Calculations on the (100) surface of WMoSi4 [Cmmm] (9.1 Å film) with DFT (PBE) (remark: doubtful: it includes the strain energy of another functional's geometry) yield a surface energy γ of 2.20 J/m^2.

Calculations on V6Bi3Sb [No. 160] with SCAN yield a computed band gap of 0.00 eV.

Calculations on the (001) facet of Cs3HF2 [No. 71] (thickness t = 12.8 Å) with PBEsol+D3(BJ) (remark: doubtful: it includes the strain energy of another functional's geometry) yield a surface energy γ of 0.41 J/m^2.

With DFT (PBE), we obtain for Cd replacing Al (12-fold site) in Ti6Pt7Al16 [No. 225] (substituted fraction x = 1/16) an electronic density of states near the Fermi level (within about 0.4 eV) of 0.354 states/eV per atom.

Calculations on In6P4SbAs [No. 5] with HSE06+D3(BJ) yield a computed band gap of 0.71 eV.

Calculations on Cr substituting for Mn (site 1 of 2) in Mn4Al11 [P-1] (1 in 8) with PET-OMat-S+D3(BJ) (machine-learned potential) yield a substitution energy E_sub of 0.57 eV.

Calculations on ordered SnS1.5Se0.5 [No. 12] with TPSS yield a computed band gap of 0.96 eV.

With DFT (PBEsol), we obtain for the (010) surface of Ta2O5 [Pmmn] (19.5 Å film) a surface energy γ of 0.74 J/m^2.